First-principles data

* CuPt-ordered InAs₀.₅Sb₀.₅: SCAN (remark: doubtful: it includes the strain energy of another functional's geometry) formation energy from the elements -0.22 eV per atom
* Ge3 N8 Si2 Zr1 (Pm): MACE-MPA-0 (machine-learned potential) cell volume per atom 12.8 Å3/atom